Simulation summary

compound & symmetry & case & experiment & method & remark & result \\
\hline
WP & I4₁md, no. 109 & - & - & DFT-PBEsol & - & mean density of states in a window of roughly ±0.2 eV centred on E_F 0.528 states/eV per atom; avg. Fermi velocity v_F 4.826 10⁵ m/s; Hill-averaged shear modulus G_H 124.1 GPa; Young's modulus (Voigt–Reuss–Hill average) 321.4 GPa; elastic stiffness coefficient c11 430.0 GPa; elastic stiffness coefficient c12 205.7 GPa \\
Cd₂ZnS₃ & P3m1, no. 156 & - & - & Stillinger-Weber (force field) & - & cell volume per atom 23.0 A^3/atom \\
NaCl & - & at 6 GPa & NaCl (Fm-3m) at ambient pressure: density = 2.164 g/cm³ (from X-ray lattice constant); NaCl (rock salt, Fm-3m) at ambient pressure: a = 5.628 Å (native rock salt, trace KCl) & DFT-PBEsol & - & lattice constant a 5.311 Å; crystal density 2.591 g/cm^3; average distance from each atom to its closest neighbor 2.655 Å; minimum first-shell distance around Na 2.655 Å; distance from Na to its farthest first-shell neighbor 2.655 Å; volumetric strain -14.64 % \\
Sc2AlN3 & I4/mmm & - & - & DFT-PBEsol & without LO-TO splitting & highest-frequency Γ mode without LO–TO splitting 710 cm^-1 \\